First-principles data

Ca2Ni4GeSb3 in P-4m2, tetragonal by r2SCAN -> average Bader charge of Ca 1.41 e, average Bader charge of Ni -0.38 e, average Bader charge of Ge -0.22 e, average Bader charge of Sb -0.35 e
CsHSeO4 in P21/c, monoclinic by r2SCAN -> average Bader charge of Cs 0.93 e, average Bader charge of H 0.65 e, average Bader charge of Se 2.93 e, average Bader charge of O -1.13 e
Ta6Cr5Al in Immm by r2SCAN -> average Bader charge of Ta 0.25 e, average Bader charge of Cr -0.32 e, average Bader charge of Al 0.09 e
TaV2B in Cmcm, orthorhombic by r2SCAN -> average Bader charge of Ta 0.53 e, average Bader charge of V 0.60 e, average Bader charge of B -1.74 e
CuAu2Zn in I-4m2, tetragonal by r2SCAN -> average Bader charge of Cu 0.30 e, average Bader charge of Au -0.46 e, average Bader charge of Zn 0.61 e
NaClO4·2H2O in P-1, triclinic by r2SCAN+rVV10 -> average Bader charge of Na 0.90 e, average Bader charge of H 0.62 e, average Bader charge of Cl 3.33 e, average Bader charge of O -1.12 e
Sc5Pd6In in Immm, orthorhombic by r2SCAN -> average Bader charge of Sc 1.61 e, average Bader charge of Pd -1.38 e, average Bader charge of In 0.20 e
ErYO2Te in P21/m by r2SCAN -> average Bader charge of Er 2.08 e, average Bader charge of Y 2.13 e, average Bader charge of O -1.43 e, average Bader charge of Te -1.36 e
Zr5O2N5 in C2/m, monoclinic by r2SCAN -> average Bader charge of Zr 2.33 e, average Bader charge of O -1.40 e, average Bader charge of N -1.77 e
ScRe2O6 in P21/c, monoclinic by r2SCAN -> average Bader charge of Sc 2.14 e, average Bader charge of Re 2.36 e, average Bader charge of O -1.14 e
Sc2ZrRu in Immm by r2SCAN -> average Bader charge of Sc 1.11 e, average Bader charge of Zr 0.44 e, average Bader charge of Ru -2.66 e
La5Ru2Sb in I4/mcm by r2SCAN -> average Bader charge of La 1.06 e, average Bader charge of Ru -1.78 e, average Bader charge of Sb -1.76 e